{"compound": "Zr2GeSiO8", "space_group": "I-4", "method": "GGA-PBE", "remark": "doubtful: it includes the strain energy of another functional's geometry", "E_form [eV atom⁻¹]": -2.8}
{"compound": "GeSiN2O", "space_group": "Cc", "method": "SevenNet-l3i5 (machine-learned potential)", "E_form [eV atom⁻¹]": -1.1}
{"compound": "Ta2NbWO8", "space_group": "Pmmm", "method": "r²SCAN", "E_form [eV atom⁻¹]": -2.6}
{"compound": "Ga2TeSe", "space_group": "R3m", "system": "2D form, 1 ML", "method": "r²SCAN+D3(BJ)", "E_form [eV atom⁻¹]": -0.5}
{"compound": "Cd3AlGaSnO8", "space_group": "Cm", "method": "MACE-MPA-0 (machine-learned potential)", "E_form [eV atom⁻¹]": -1.8}
{"compound": "TiTa2NbC4", "space_group": "Cmmm", "method": "LDA", "E_form [eV atom⁻¹]": -0.8}
{"compound": "Mg2STe", "space_group": "P3m1", "method": "PET-MAD-S 1.6 (machine-learned potential)", "E_form [eV atom⁻¹]": -1.3}
{"compound": "SnPbSi2Ge4", "space_group": "I-4", "method": "r²SCAN", "E_form [eV atom⁻¹]": 0.1}
{"compound": "Ge2STe", "space_group": "Cm", "method": "PET-OMat-S (machine-learned potential)", "E_form [eV atom⁻¹]": -0.1}
{"compound": "Hf2ZrSe3Te3", "space_group": "Cm", "system": "sheet, 1 layer", "method": "LDA", "remark": "doubtful: it includes the strain energy of another functional's geometry", "E_form [eV atom⁻¹]": -1.0}
{"compound": "ZnCdO2", "space_group": "P4/mmm", "method": "MACE-MPA-0 (machine-learned potential)", "E_form [eV atom⁻¹]": -1.2}
{"compound": "3R-TaS2", "lab value": "TaS2 (phase not stated): formation enthalpy -354 kJ/mol (298.15 K)", "method": "PBE+D3(BJ)", "E_form [eV atom⁻¹]": -1.2}
{"compound": "WMo3Se2Te6", "space_group": "Pm", "method": "PET-MAD-S 1.6 (machine-learned potential)", "remark": "doubtful: it includes the strain energy of another functional's geometry", "E_form [eV atom⁻¹]": -0.3}
{"compound": "Cs2Ni3Se4", "space_group": "Fmmm", "method": "PET-OMat-S (machine-learned potential)", "E_form [eV atom⁻¹]": -0.7}
{"compound": "InGaS3", "space_group": "R32", "method": "PET-MAD-S 1.6 (machine-learned potential)", "E_form [eV atom⁻¹]": -0.7}
{"compound": "InAl2GaO6", "space_group": "Cm", "method": "GGA-PBE", "E_form [eV atom⁻¹]": -2.3}